Formula	Space group	Theory	Remark	Largest spin moment on one atom [μB]	experiment
FeTaO4	Cmmm	HSE06 hybrid DFT	not the ground state	4.257	FeTaO4 (P42/mnm): ordered moment 2.96 μB (for Fe, 77 K)